Calculations on Ca4LaZn5 (P4/mmm) with r²SCAN yield a plasma frequency of 4.57 eV, a rms Fermi velocity of 5.35 ×10⁵ m/s, a resistivity times mean free path of 13.7 ×10⁻¹⁶ Ω m², a lowest plasma frequency of 4.00 eV, a highest plasma frequency of 4.83 eV and a resistivity times mean free path along best axis of 12.2 ×10⁻¹⁶ Ω m².

With r²SCAN, we obtain for Ca3Mg2 (P4/mbm) a plasma frequency of 4.42 eV, a rms Fermi velocity of 5.27 ×10⁵ m/s, a resistivity times mean free path of 14.1 ×10⁻¹⁶ Ω m², a lowest plasma frequency of 4.36 eV, a highest plasma frequency of 4.54 eV and a resistivity times mean free path along best axis of 14.1 ×10⁻¹⁶ Ω m².

With r2SCAN+rVV10, we obtain for rhombohedral Sb₃As (R-3m) a plasma frequency of 7.94 eV, a rms Fermi velocity of 12.2 ×10⁵ m/s, a resistivity times mean free path of 10.3 ×10⁻¹⁶ Ω m², a lowest plasma frequency of 7.84 eV, a highest plasma frequency of 7.99 eV and a resistivity times mean free path along best axis of 10.2 ×10⁻¹⁶ Ω m².

With r2SCAN+rVV10, we obtain for tetragonal Ba₂IrZnN (P4/mmm) a plasma frequency of 4.32 eV, a rms Fermi velocity of 6.36 ×10⁵ m/s, a resistivity times mean free path of 17.6 ×10⁻¹⁶ Ω m², a lowest plasma frequency of 4.21 eV, a highest plasma frequency of 4.53 eV and a resistivity times mean free path along best axis of 16.3 ×10⁻¹⁶ Ω m².

Calculations on RhZn6 (Fm-3m) with r²SCAN yield a plasma frequency of 4.42 eV, a rms Fermi velocity of 6.30 ×10⁵ m/s and a resistivity times mean free path of 17.1 ×10⁻¹⁶ Ω m².

With r²SCAN, we obtain for Pd2SnS3 (P-3m1) a plasma frequency of 2.71 eV, a rms Fermi velocity of 3.56 ×10⁵ m/s, a resistivity times mean free path of 26.2 ×10⁻¹⁶ Ω m², a lowest plasma frequency of 2.70 eV, a highest plasma frequency of 2.71 eV and a resistivity times mean free path along best axis of 25.2 ×10⁻¹⁶ Ω m².

With r²SCAN, we obtain for Y8CAs3S3 (R-3m) a plasma frequency of 3.13 eV, a rms Fermi velocity of 4.86 ×10⁵ m/s, a resistivity times mean free path of 26.3 ×10⁻¹⁶ Ω m², a lowest plasma frequency of 2.93 eV, a highest plasma frequency of 3.22 eV and a resistivity times mean free path along best axis of 24.8 ×10⁻¹⁶ Ω m².

Calculations on monoclinic Sr₃In₄Ga₂ (C2/m) with r²SCAN yield a plasma frequency of 2.64 eV, a rms Fermi velocity of 4.80 ×10⁵ m/s, a resistivity times mean free path of 35.7 ×10⁻¹⁶ Ω m², a lowest plasma frequency of 2.04 eV, a highest plasma frequency of 3.33 eV and a resistivity times mean free path along best axis of 22.2 ×10⁻¹⁶ Ω m².